Simulation summary

According to GFN1-xTB (tight binding), WS3 (tungsten trisulfide) (#130) (at 6 GPa) (remark: doubtful: so small a gap may close between the k-points) has a theoretical energy band gap of 0.04 eV.
At the PBE+D3(BJ) level, SSe3VW (#156) shows a DOS within ~0.2 eV of E_F of 0.226 states/eV per atom, a near-E_F spin polarization of -22.89 % and a maximum site-projected spin moment of 0.835 μB.
At the r2SCAN level, hcp rhenium shows an average v_F of 5.715 10⁵ m/s and a temperature of fusion (T_fus) of 2805 K. Measurements on Re (P63/mmc) find a melting point of 3186 °C (hcp).
According to PET-OMat-S (machine-learned potential), TiNbS4 (P-6m2) (remark: doubtful: it includes the strain energy of another functional's geometry) has an enthalpy of formation of -1.06 eV/atom.
At the LDA level, Au5HI4 (#139) shows an enthalpy of formation of -0.06 eV/atom.
At the PET-OMat-S (machine-learned potential) level, TaMoCo2 (Cmmm) (+2.4% shear strain between [001] and [100]) shows an E_strain of 0.430 meV/atom and a shear stress component of 0.424 GPa.
According to PBEsol0, ordered Al0.5Ga0.5PS4 (#5) has a theoretical lowest direct band-gap energy E_dir of 4.075 eV.
At the r2SCAN+rVV10 level, ordered Ta0.5Nb0.5As0.25P0.75 (#25) (-1.2% uniaxial strain along [100]) (remark: doubtful: the k-mesh, or the interpolation on it, may be too coarse) shows a DOS within ~0.2 eV of E_F of 0.105 states/eV per atom.